Simulation summary

crystal & symmetry & case & method & remark & work function φ [eV] \\
\hline
tetragonal Au$_5$Cu$_3$(110) slab & P4/mmm, tetragonal & slab thickness = 10.0 Å & PBEsol & - & 5.01 \\
Sr3Al2Ge4 & C2/m & (110) surface, 15.8 Å film & r²SCAN & doubtful: the differences between the cells may be largely numerical noise or rounding & 3.07 \\
orthorhombic ScZr$_2$Co(100) slab & Pnma, orthorhombic & slab thickness = 15.4 Å & r²SCAN & - & 3.51 \\
orthorhombic HfWSi(100) slab & Pnma, orthorhombic & slab thickness = 13.8 Å & LDA & - & 3.66 \\
orthorhombic HfPtPd$_2$(001) slab & Cmcm, orthorhombic & slab thickness = 6.9 Å & HSE12s & - & 5.01 \\
La$_5$P$_4$As & - & (001) surface slab, ~11 Å thick ({110} of the parent cubic lattice) & r²SCAN & - & 3.25 \\
V$_3$Rh$_7$ & - & (100) surface slab, ~13 Å thick ({110} of the parent cubic lattice) & r²SCAN & - & 4.26 \\
Ti$_3$Ni$_3$GeSi$_2$ & - & (10$\bar{1}$0) surface slab, thickness: approx. 10 Å, indexing: ordered cell & optB88-vdW & - & 3.51 \\
tetragonal YFeSi(100) slab & P4/nmm, tetragonal & slab thickness = 10.0 Å & BEEF-vdW & - & 3.71 \\
trigonal Y$_3$Sb$_2$Se(11$\bar{2}$0) slab & P$\bar{3}$m1, trigonal & slab thickness = 6.4 Å & PBEsol & - & 3.66 \\
orthorhombic UWC$_2$(001) slab & Pnma, orthorhombic & slab thickness = 5.5 Å & LDA+SOC & - & 5.03 \\
orthorhombic MgHf$_3$N(110) slab & Cmcm, orthorhombic & slab thickness = 12.5 Å & PBEsol & - & 3.33 \\
tetragonal Mg$_4$ZrZn$_5$(110) slab & P4/mmm, tetragonal & slab thickness = 9.1 Å & r²SCAN & - & 3.83 \\
Au2Ag7Ga2 & C2/m & (110) surface, 9.3 Å film & HISS & - & 4.47 \\
MgScPt & - & (001) surface slab, thickness t ≈ 8 Å (ordered-cell indices), Hf substitution at the outermost Sc sites & BLYP & - & 3.53 \\
orthorhombic Ti$_2$NbMo$_3$(010) slab & Amm2, orthorhombic & slab thickness = 8.7 Å & LDA & - & 4.14 \\